| Formula | System | Functional | Remark | Result |
|---|---|---|---|---|
| a-In-Ga-O (cation ratio In:Ga = 1:5) | Ga atom (bonded to 4 O at 1.85 to 1.89 Å), defect-free, quenched sample 4 | r2SCAN meta-GGA | such values missed their lab check; a learned potential made the glass; the sign means little, as η is near 1 | NQCC C_Q for Ga-71 -12.2 MHz; asymmetry parameter η of the electric field gradient tensor 0.97 |
| amorphous In-Ga-Zn-O (In:Ga:Zn = 3:2:1) | Ga atom (bonded to 4 O; 3.71 Å from the defect) at interstitial H (charge +1; as a hydroxyl; nearest metals Zn at 2.4 Å, In at 2.6 Å, Zn at 2.8 Å, Ga at 3.2 Å and Ga at 3.4 Å) | r2SCAN meta-GGA | such values missed their lab check; a learned potential made the glass | NQCC C_Q for Ga-71 23.4 MHz; asymmetry parameter η of the electric field gradient tensor 0.81 |
| a-Ga-Zn-O (cation ratio Ga:Zn = 5:1) | Ga atom (bonded to 4 O at 1.80 to 1.89 Å) (the higher in coupling of 2 such), defect-free, quenched sample 4 | HSE06 on r²SCAN geometries | such values missed their lab check; a learned potential made the glass | NQCC C_Q for Ga-71 17.6 MHz |
| glassy Ga2O3 | Ga atom (bonded to 4 O; 3.08 Å from the defect) at an O vacancy holding one H (charge -1; as H on metal; the missing O was bonded to 3 Ga; nearest metals Ga at 1.4 Å, Ga at 1.5 Å, Ga at 2.6 Å, Ga at 2.8 Å and Ga at 3.4 Å) | LAK on r²SCAN geometries | such values missed their lab check; a learned potential made the glass; the structure isn't a minimum in HSE06; metals trap two of the electrons | NQCC C_Q for Ga-71 29.3 MHz |
| amorphous In-Ga-Zn-O (In:Ga:Zn = 1:3:6) | Ga atom (bonded to 4 O; 3.04 Å from the defect) at an O vacancy holding one H (charge +1; as H on metal; the missing O was bonded to 1 Ga and 3 Zn; nearest metals Zn at 1.6 Å, Ga at 2.3 Å, Zn at 2.5 Å, Ga at 3.0 Å and Zn at 3.2 Å) | LAK on r²SCAN geometries | such values missed their lab check; a learned potential made the glass | NQCC C_Q for Ga-71 -15.2 MHz |
| a-Ga-Zn-O (cation ratio Ga:Zn = 2:1) | Ga atom (bonded to 4 O; 3.25 Å from the defect) (the lower in coupling of 2 such) at an O vacancy holding two H (charge 0; as two H on metals; the missing O was bonded to 2 Ga and 1 Zn; nearest metals Ga at 2.0 Å, Zn at 2.0 Å, Ga at 2.3 Å, Ga at 3.2 Å and Ga at 3.2 Å) | LAK on r²SCAN geometries | such values missed their lab check; a learned potential made the glass | NQCC C_Q for Ga-71 6.9 MHz |
| amorphous In-Ga-Zn-O (In:Ga:Zn = 4:1:1) | Ga atom (bonded to 5 O; 3.77 Å from the defect) at an O vacancy with one H 3.7 Å away (charge -1; as H on metal; the missing O was bonded to 4 In; the metals nearest to the vacant site are Ga at 1.7 Å, In at 1.7 Å, In at 1.8 Å, In at 3.2 Å and Zn at 3.6 Å) | HSE06 on r²SCAN geometries | such values missed their lab check; a learned potential made the glass; it may ionize in a larger cell; metals trap two of the electrons, and in HSE06 such forms are almost never as stable as charge +1 | NQCC C_Q for Ga-71 -15.6 MHz |
| a-In-Ga-O (cation ratio In:Ga = 2:1) | Ga atom (bonded to 6 O; 3.60 Å from the defect) at an O vacancy (charge 0; the missing O was bonded to 2 In and 1 Ga; nearest metals Ga at 1.5 Å, In at 1.9 Å, In at 2.4 Å, In at 3.2 Å and Ga at 3.3 Å) | HSE06 on r²SCAN geometries | such values missed their lab check; a learned potential made the glass | NQCC C_Q for Ga-71 20.2 MHz |